First-principles data

1. tetragonal Sc₃VRu₄ (No. 123): DFT (LDA) mean density of states in a window of roughly ±0.2 eV centred on EF 0.493 states/eV per atom
2. TiNbMn2 (P4/mmm): DFT (PBEsol) bulk modulus B 215 GPa
3. monoclinic RbCN (No. 9), lattice parameters set to KCN values: GW (G0W0 from r²SCAN) theoretical band gap Eg 8.66 eV
4. Ba4Zn2Sb3P (Cm): EV93 average electron effective mass 0.76 m_0
5. Cd5STeSe3 (P1): BEEF-vdW mean atomic volume 30.9 Å3/atom
6. Pb3ZnSe3Te (R3m): DFT (r2SCAN) average electron effective mass 0.24 m_0
7. rhombohedral Lu₂AsBi (No. 166), +2.4% biaxial strain in (0001), no Poisson relaxation: DFT (r2SCAN) (remark: without LO-TO splitting) highest-frequency Γ mode without LO–TO splitting 153 cm-1
8. Ba2CoO3 (Immm): DFT (PBEsol) mean density of states in a window of roughly ±0.2 eV centred on EF 0.777 states/eV per atom, spin polarization P close to the Fermi level -86.68 %, VRH shear modulus G 38.05 GPa, polycrystalline Young's modulus (Hill) 100.0 GPa, Poisson's ratio (Voigt–Reuss–Hill average) 0.315, longitudinal sound velocity vl (polycrystalline) 4.635 km/s